Simulation summary

* nickel molybdenum nitride (NiMoN2) in P63/mmc: DFT-r2SCAN volume 9.4 Å³/atom
* Cu2Au5 in C2/c: DFT-r2SCAN shear modulus 22 GPa, Young's modulus 64 GPa
* CaBi2O4 in C2/c: DFT-HSE06 calculated band gap 3.67 eV
* lithium lutetium copper selenide (LiLu2CuSe4) in P21/c: DFT-r2SCAN energy of formation -1.60 eV/atom
* ST12 Ge: DFT-HSE06 calculated band gap 0.94 eV
* Sb18IF53(010) in P1: r²SCAN+rVV10 surface energy 0.34 J/m2
* TlPF6 in R-3: r²SCAN+rVV10 energy of formation -2.74 eV/atom
* BaLaAlSnO6 in F-43m: DFT-HSE06 energy of formation -2.75 eV/atom
* Cs-Au-Tl-In compound CsAuTlIn3 in P4/nmm: r²SCAN+rVV10 net moment 0.00 μB/atom
* KGd2H2S2 in R-3m: DFT-r2SCAN bulk modulus 53 GPa
* PaO(BO3) in P-1: DFT-r2SCAN density 5.64 g/cm³, energy above competing phases 52 meV/atom, cohesive energy 7.24 eV/atom
* yttrium iron cobalt boride (YFe2Co5B2) in Cmmm: DFT-r2SCAN bulk modulus 189 GPa
* lanthanum copper indium oxide (LaCu7In6O14) in R-3: DFT-HSE06 calculated band gap 1.97 eV
* RhAsSe in Pca21: DFT-HSE06 calculated least direct gap 1.47 eV, calculated band gap with spin-orbit coupling 1.21 eV
* sodium lanthanum titanium oxide (NaLaTi2O6) in Cmcm: DFT-r2SCAN net moment 0.00 μB/atom
* CuTa16Mo7O48 in P1: r²SCAN+U energy of formation -2.72 eV/atom